First-principles data

We ran r2SCAN + Landauer transport on N at the asymmetric 31° grain boundary (-5 -3 4)/(-3 2 1) in θ-CuAl2 (putative ground state, 3.63 solutes/nm²) (remark: this method missed its lab check on pure metals' clean boundaries; the solute changed the boundary's structure) and found that its change in specific resistance relative to the clean grain boundary is 0.275 fΩ m², its Sharvin-corrected specific resistance is 1.27 fΩ m², its 1 − T̄ for electrons incident from the (-5 -3 4) grain (T̄ = mean transmission probability) is 55.4 %, its 1 − T̄ for electrons incident from the (-3 2 1) grain (T̄ = mean transmission probability) is 54.0 % and its areal Landauer conductance is 0.4292 ×10¹⁵ S/m². When beta-LiAl (Fd-3m) (single-crystalline, specularity parameter p = 0, average over crystal orientations) is calculated with RPBE + a Boltzmann size-effect model (remark: not checked against measurements; its bulk resistivity comes from a calculation that missed its lab check), the resistivity at 295 K for a film thickness of 5 nm is 68.1 μΩ·cm, the resistivity at 295 K for a film thickness of 10 nm is 52.4 μΩ·cm, the resistivity at 295 K for a film thickness of 20 nm is 43.8 μΩ·cm and the resistivity at 295 K for a film thickness of 50 nm is 38.5 μΩ·cm. When CoCp2 adsorbed on bare RuAl(110) (intact molecule, surface coverage 1.00 nm^-2) is calculated with vdW-DF2 (remark: partly dissociated, with a bond stretched by over 18%; at best metastable, as a reacted form is lower in r2SCAN+rVV10), the shortest Co-Al bond length between adsorbate and surface is 2.44 Å. When interstitial H in zinc-blende InAs (F-43m) (charge +1, no free-carrier scattering, 1e20 defects/cm³) is calculated with HSE06 (partly with r2SCAN force constants) + T-matrix and Boltzmann transport (remark: the same calculation in r2SCAN missed its lab check on dopants that give free carriers; the defect's scattering is probably a little low; rough, as an atom is too loosely held to be harmonic), the average phonon-defect scattering rate at 0.5 THz due to force-constant changes only is 0.25 ns⁻¹, the average phonon-defect scattering rate at 1 THz due to force-constant changes only is 16 ns⁻¹, the average phonon-defect scattering rate at 1.5 THz due to force-constant changes only is 48 ns⁻¹ and the average phonon-defect scattering rate at 2 THz due to force-constant changes only is 29 ns⁻¹. When wurtzite-type Ga0.75Sc0.25N with indium substituted on 8.33% of the cation sites (zero stress, one Ga32Sc12In4N48 special quasirandom structure (SQS)) is calculated with PBEsol (remark: the same calculation in r2SCAN+rVV10 missed its lab check), the electronic dielectric constant in the basal plane is 6.28 and the out-of-plane optical dielectric constant (parallel to c) is 6.50. We ran ωB97M-V/C-PCM//B3LYP-D4 on OH⁻ attack on a Si(NH2)3-N(CH3)SiH3 cluster representing SiCN with Si–N bond rupture in aqueous medium (1 M etchant, 3 more waters treated explicitly, associative channel) (remark: this method missed its lab check) and found that its ΔGRC relative to isolated reactants (T = 25 °C) is 35.3 kJ mol⁻¹, its Gibbs free energy change at 25 °C from the separated reactants to transition state 1 (Si-O bond-forming step) is 68.2 kJ mol⁻¹, its relative Gibbs energy of intermediate 1 (adduct, 25 °C, separated reactants = 0) is 45.1 kJ mol⁻¹, its ΔG(separated reactants → TS2) at 25 °C (H transfer) is 51.4 kJ mol⁻¹, its G(INT2, adduct) − G(separated reactants) at 25 °C is 14.0 kJ mol⁻¹ and its ΔG(INT3, adduct) vs. separated reactants at 25 °C is 73.0 kJ mol⁻¹. We ran PBEsol (partly with r2SCAN force constants) + T-matrix and Boltzmann transport on Au on In's site in zinc-blende InP (F-43m) (charge -2, no free-carrier scattering, 1e20 defects/cm³) (remark: the same calculation in r2SCAN missed its lab check on dopants that give free carriers; the defect's scattering is probably a little low) and found that its 300 K lattice thermal conductivity with phonon MFPs boundary-limited to 20 nm is 3.34 W/(m K), its 300 K lattice thermal conductivity with phonon MFPs boundary-limited to 100 nm is 6.72 W/(m K) and its 300 K lattice thermal conductivity with phonon MFPs boundary-limited to 1000 nm is 11.9 W/(m K). When an In atom (with a share of the trapped electrons; neighbours O at 2.06, 2.15 and 2.49 Å; nearest metal Zn at 2.56 Å; 1.89 Å from the defect) at an O vacancy holding one H (charge -1; as H on metal; the missing O was bonded to 1 In and 2 Zn; nearest metals Zn at 1.2 Å, In at 1.9 Å, Zn at 2.1 Å, Ga at 3.1 Å and Zn at 3.7 Å) in low-density amorphous structure of InGaZnO4 at 5.53 grams per cubic centimetre is calculated with r2SCAN ΔSCF (remark: not checked against measurements; a learned potential made the glass; metals trap two of the electrons, and in HSE06 such forms are almost never as stable as charge +1; includes a lasting rearrangement of the glass; without the cell's charged background, about 0.2 eV higher per unit of positive charge), the In 3d binding energy relative to the average for indium in the defect-free film is -0.38 eV. When the gas-phase oxidative addition Pt(CH3)2(cod) + SiH4 → PtH(SiH3)(CH3)2(cod) (cod: 1,5-cyclooctadiene) is calculated with ωB97X-D3(BJ) (remark: a species has a lower, rearranged form), the charge on the platinum centre in the product by Hirshfeld partitioning is 0.38 e. When NiCp(NO) adsorbed on Ni/Si-terminated NiSi(010) (axes b < a < c) is calculated with rev-vdW-DF2, the minimum adsorbate–surface Ni–Si distance is 2.35 Å, the shortest bond from adsorbate Ni to surface Ni is 2.59 Å, the minimum adsorbate–surface N–Si distance is 1.84 Å, the minimum adsorbate–surface N–Ni distance is 2.01 Å, the minimum adsorbate–surface O–Si distance is 1.73 Å and the longest Ni–C bond in the adsorbed species is 2.17 Å. We ran HSE06-D3(BJ)//r2SCAN+rVV10 on the reaction O-Zr(C5H5)(NMe2)2* + H → O-Zr(C5H5)(NMe2)* + HNMe2 (ligand's removal by a hydrogen atom; following O-H* + ZrCp(NMe2)3 → O-Zr(C5H5)(NMe2)2* + HNMe2; the grafted Zr is bonded to one O of the surface) on α-cristobalite SiO2(101) terminated by 4.9 non-geminal single silanol groups per nm² (1.63 nm² supercell) (remark: not checked against measurements; other bonds change too) and found that its Eb,rev referenced to the adsorbed products is 1.58 eV and its overall kinetic barrier for reaction and desorption (largest cumulative climb between any state and a later one) is 1.12 eV. When the activated complex in the gas-phase protolytic reaction between TiF4 and HI that yields TiF3I and HF (on the S = 0 spin surface) is calculated with ωB97X-D3(BJ), the breaking Ti–F bond length is 1.95 Å, the bond order (Mayer) of the Ti–F bond undergoing cleavage is 0.53, the breaking H–I bond length is 1.82 Å, the bond order (Mayer) of the H–I bond undergoing cleavage is 0.57, the distance between the Ti and I atoms of the bond being made is 2.90 Å and the Mayer bond order of the forming Ti-I bond is 0.58.